Calculated properties

MACE-MPA-0 (machine-learned potential) run on HfZrTiSiO8 (space group I-4m2) finished: elastic-constant Debye temperature TD = 517.5 K
MACE-MPA-0 (machine-learned potential) run on ScAl2N3 (space group Cc) finished: elastic-constant Debye temperature TD = 709.7 K
PET-MAD-S 1.6 (machine-learned potential) run on Cd3PbSn2S6 (space group Pm) finished: elastic-constant Debye temperature TD = 235.5 K
PBEsol+U+D3 run on AgCu3O2 (space group R-3m) finished: elastic-constant Debye temperature TD = 142.2 K
PET-OMAD-S (machine-learned potential) run on BaPbMoWO8 (space group I-4) finished: elastic-constant Debye temperature TD = 239.8 K
PET-MAD-S 1.6 (machine-learned potential) run on SnGe3Hf2N8 (space group Pm) finished: elastic-constant Debye temperature TD = 327.7 K
MACE-MPA-0 (machine-learned potential) run on Cd4Se3S (space group P-43m) finished: elastic-constant Debye temperature TD = 174.5 K
GGA-PBEsol run on AlGaNP (space group Pmn2_1) (remark: doubtful) finished: elastic-constant Debye temperature TD = 512.3 K